Calculated properties

[HSE] PrCd3P3 (No. 194) (remark: 4f levels left out): calculated minimum direct band gap = 1.50 eV
[r²SCAN] CrMoO4 (No. 65): calculated minimum direct band gap = 0.85 eV, bandgap calculated with spin–orbit coupling (SOC) = 0.76 eV
[HSE] Ag2ZnGeS4 (I-42m): calculated minimum direct band gap = 1.72 eV, bandgap calculated with spin–orbit coupling (SOC) = 1.71 eV; vs experiment: band gap 2.5 eV (tetragonal)
[HSE] GaNb3O9 (C2/c): calculated minimum direct band gap = 5.06 eV